DFT results

Sb7GaAs8 (Pm); PBE+D4; atomic volume: 24.6 Å³/atom
Bi2Sb4Te9 (P-3m1), biaxial ε∥ = -1.5%, (0001) plane; PBE+D3(BJ); atomic volume: 31.5 Å³/atom